Calculated properties

Calculations on a K interstitial defect (K_i) in ordered InAs0.25P0.75 [No. 215] (atomically ordered alloy) with r2SCAN+rVV10 with HSE06 band edges + a hydrogenic model with r2SCAN's band mass (remark: a lower state may be missing) yield a transition level above valence band (+1/0) of 1.14 eV and a transition level below conduction band (+1/0) of 0.01 eV.

Calculations on the Mg–vacancy complex (MgZn–VO) in zincite (ZnO) (spin state with total moment 1 μB for defect charge +1 and 0 μB for defect charge 0) with r2SCAN (remark: one charge is never the lowest (negative U); the pair isn't bound at some charges; this method missed its lab check) yield a transition level above valence band (+1/0) of 0.54 eV and a transition level below conduction band (+1/0) of 0.72 eV.

With HISS, we obtain for the Al–S complex (AlGe–SGe) in diamond-cubic Ge [No. 227] (spin state with total moment 0 μB for defect charge +1 and 1 μB for defect charge 0) (remark: this method missed its lab check) a transition level above valence band (+1/0) of 0.77 eV and a transition level below conduction band (+1/0) of 0.29 eV.

With r2SCAN+rVV10 with HSE06 band edges, we obtain for an Ag substitutional on Al (AgAl) in ordered Ga0.5Al0.5Sb [No. 115] (atomically ordered alloy) (remark: spin-orbit coupling matters here, and is left out; less sure for a partly filled d or f shell; a charge may not be stable) a transition level above valence band (-1/-2) of 0.46 eV and a transition level below conduction band (-1/-2) of 0.63 eV.

With r2SCAN, we obtain for a Ti substitutional on W (TiW) in 2H-WSe2 (spin state with total moment 0 μB for defect charge 0 and 1 μB for defect charge -1) (remark: the spin is unsure; this method missed its lab check) a transition level above valence band (0/-1) of 0.12 eV and a transition level below conduction band (0/-1) of 0.96 eV.

With DD-r2SCAN, we obtain for the La–vacancy complex (LaCa–VF) in alpha-CaF2 (ground-state structure at each charge state q) (remark: not checked against measurements) a transition level above valence band (0/-1) of 11.28 eV, a pressure coefficient of the transition level's height above the valence band (0/-1) of 32 meV/GPa and a pressure coefficient of the transition level's depth below the conduction band (0/-1) of 39 meV/GPa.

Calculations on the C–Zr complex (CO–ZrGa) in monoclinic Ga2O3 (ground-state structure at each charge state q) with r2SCAN (remark: the pair may not be bound; its two charges lie on unlike sites or axes; not checked against measurements) yield a transition level above valence band (+1/-1) of 2.36 eV, a pressure coefficient of the transition level's height above the valence band (+1/-1) of 19 meV/GPa and a pressure coefficient of the transition level's depth below the conduction band (+1/-1) of 26 meV/GPa.

With HISS, we obtain for the B–vacancy complex (BAl–VN) in w-AlN (spin state with total moment 0 μB for defect charge +1 and 1 μB for defect charge 0) (remark: this method missed its lab check) a transition level above valence band (+1/0) of 5.22 eV and a transition level below conduction band (+1/0) of 1.39 eV.